DFT results

Calculations on BN [P-6m2] (+1.5% [11-20] uniaxial strain) with rev-vdW-DF2 yield a mean transverse normal strain of -0.156 %. Calculations on WN2 [P-6m2] (-1% [1-100] uniaxial strain) with DFT-PBEsol yield a mean transverse normal strain of 0.212 %. Calculations on ordered InAs0.5Sb0.5 [P3m1] (-1.5% [0001] uniaxial strain) with DFT-PBE yield a mean transverse normal strain of 0.330 %. With PBE+D3(BJ), we obtain for NbW3SSe7 [P3m1] (-1% [1-100] uniaxial strain) a mean transverse normal strain of 0.170 %. With DFT-PBE, we obtain for MnCoNi6 [P4/mmm] (+3% uniaxial strain along [001]) a mean transverse normal strain of -0.999 %. With DFT-PBEsol, we obtain for AlInGa2As4 [P-4m2] (-2.25% [110] uniaxial strain) a mean transverse normal strain of 0.775 %. With DFT-PBEsol, we obtain for Pt4Ni2Ge3 [Amm2] (+1% [001] uniaxial strain) a mean transverse normal strain of -0.490 %. With DFT-PBE, we obtain for Mg2ZrTiS6 [R3] (-3% [11-20] uniaxial strain) a mean transverse normal strain of 0.968 %. Calculations on CoNi3Ge2Si2 [P4mm] (-1.6% [001] uniaxial strain) with DFT-PBEsol yield a mean transverse normal strain of 0.533 %. With DFT-PBE, we obtain for NbSi4C5 [I-4m2] (+0.5% [001] uniaxial strain) a mean transverse normal strain of -0.150 %. With PBE+D3(BJ), we obtain for PtSSe [P3m1] (+1% [1-100] uniaxial strain) a mean transverse normal strain of -0.388 %. Calculations on ZrSe2 [P-3m1] (-1.5% uniaxial strain along [11-20]) with PBE+D3(BJ) yield a mean transverse normal strain of 0.216 %. Calculations on Cd2Zn3S3Se2 [R3m] (-3% [0001] uniaxial strain) with DFT-r2SCAN yield a mean transverse normal strain of 0.936 %. With DFT-PBEsol, we obtain for Fe3PtNi [P4mm] (+2.4% [001] uniaxial strain) a mean transverse normal strain of -0.872 %. With PBE+D3(BJ), we obtain for ordered SnS0.5Se1.5 [P-3m1] (-2% [1-100] uniaxial strain) a mean transverse normal strain of 0.633 %. Calculations on NbRu4MoC6 [P-6m2] (+4.5% [0001] uniaxial strain) with DFT-PBEsol yield a mean transverse normal strain of -1.114 %. Calculations on BaPbSn2O6 [P4/mmm] (+1% [001] uniaxial strain) with DFT-r2SCAN yield a mean transverse normal strain of -0.240 %. With DFT-PBE, we obtain for AgCuO [Cmme] (+1.2% uniaxial strain along [001]) (remark: doubtful) a mean transverse normal strain of -0.461 %. With DFT-PBE, we obtain for MnFe2Ni2 [P4/mmm] (-0.75% [001] uniaxial strain) (remark: doubtful) a mean transverse normal strain of 0.385 %. Calculations on TaGe2 [P6_222] (-1.5% [0001] uniaxial strain) with DFT-PBEsol yield a mean transverse normal strain of 0.292 %. With rev-vdW-DF2, we obtain for YGe2SbTe5 [P3m1] (+0.8% [0001] uniaxial strain) a mean transverse normal strain of -0.218 %. With DFT-r2SCAN, we obtain for Sc2InN3 [I4/mmm] (+0.75% [110] uniaxial strain) a mean transverse normal strain of -0.194 %. With PBE+D3(BJ), we obtain for β-H2CdO2 (-0.5% [0001] uniaxial strain) a mean transverse normal strain of 0.072 %. Calculations on IrCu [P-6m2] (-0.75% [1-100] uniaxial strain) with DFT-PBEsol yield a mean transverse normal strain of 0.243 %. Calculations on Ge2Si [P3m1] (-0.75% [11-20] uniaxial strain) with DFT-PBEsol yield a mean transverse normal strain of 0.155 %. With DFT-PBEsol, we obtain for ScCuS2 [P3m1] (-0.8% uniaxial strain along [0001]) a mean transverse normal strain of 0.216 %. Calculations on Mg3GaAlO6 [R3m] (+1% [0001] uniaxial strain) with DFT-r2SCAN yield a mean transverse normal strain of -0.234 %. With PBE+D3(BJ), we obtain for SnPtS4 [P3m1] (-0.8% [11-20] uniaxial strain) a mean transverse normal strain of 0.258 %. Calculations on NbMoAl10 [R-3] (-3% uniaxial strain along [0001]) with DFT-PBEsol yield a mean transverse normal strain of 0.820 %. Calculations on InGaMgO4 [R3m] (+1% [0001] uniaxial strain) with DFT-PBEsol yield a mean transverse normal strain of -0.294 %. With DFT-r2SCAN, we obtain for HfRhGe [P-62m] (+1% [0001] uniaxial strain) a mean transverse normal strain of -0.374 %. Calculations on SnSi4Ge5 [I-4m2] (-1% uniaxial strain along [110]) with DFT-PBEsol yield a mean transverse normal strain of 0.289 %.